compound  space group  system  method  lattice contribution to the thermal conductivity along a within one grain of size 100 nm [W m⁻¹ K⁻¹]  b-axis lattice thermal conductivity of a single 100 nm grain [W m⁻¹ K⁻¹]  c-axis lattice thermal conductivity of a single 100 nm grain [W m⁻¹ K⁻¹]
BaCo2V2O8  I41/acd  at 300 K  r²SCAN+U  1.7  1.7  2.8